Simulation summary

We ran HSE06+rVV10 on r2SCAN+rVV10 geometries on a lone Cu atom on a free-standing graphene sheet with a 555777-type double vacancy (remark: the same calculation in r2SCAN+rVV10 missed its lab check) and found that its binding energy at the most stable site, relative to the free atom (positive = bound) is 1.60 eV, its ΔETS for atom permeation, referenced to the gas-phase atom is 2.54 eV, its energy of the most strongly bound site measured from the adatom state on the pristine sheet is -1.35 eV and its energy of the penetration transition state referenced to the adatom on the pristine sheet is 2.80 eV.
When one Li atom on free-standing graphene with a divacancy whose 4 rim atoms are replaced by N and O in turn is calculated with HSE06+rVV10 on r2SCAN+rVV10 geometries (remark: the same calculation in r2SCAN+rVV10 missed its lab check), the binding energy at the most stable site, relative to the free atom (positive = bound) is 4.09 eV and the energy of the most strongly bound site measured from the adatom state on the pristine sheet is -2.77 eV.